[revM06] CrSi2 (space group Fddd), +3% biaxial strain in the (001) plane, other dimensions held: calculated band gap = 1.95 eV [expt.: unstrained CrSi2 (P6222): band gap = 0.3 eV (300 K)]